Simulation summary

Task: estimate the Hartree-Fock result for Cd3MnTe4 (R3m) (ferromagnetic order).
Answer: maximum spin magnetic moment on a single atom 4.752 μB

In experiments on Mn3Si (D0_3, Fm-3m), the ordered moment is 0.19 μB (for Mn, 4.2 K, B/D sites).
Q: What does DFT-LDA give for Mn3Si (Pm-3n) (spins alternating (111) planes)?
A: The D(E) averaged from about 0.2 eV below to about 0.2 eV above EF is 1.740 states/eV per atom and the maximum spin magnetic moment on a single atom is 0.000 μB.